Calculated properties

Compound  Symmetry  Case  Theory  Work function [eV]
Ba-Pd-In compound BaPdIn  P-62m, No. 189  (10-10) slab, 13.4 Å thick  r²SCAN+D3(BJ)  1.97
Ba-Ga compound Ba9Ga4  I4/m, No. 87  (001) slab, 8.4 Å thick  r2SCAN meta-GGA  2.40
ordered CaCu2Si0.5Ge0.5  P-3m1, No. 164  (10-10) slab, 10.6 Å thick  DFT (PBEsol)  3.33
scandium aluminum silicide ScAl2Si2  P-3m1, No. 164  (0001) slab, 12.3 Å thick  rev-vdW-DF2  4.21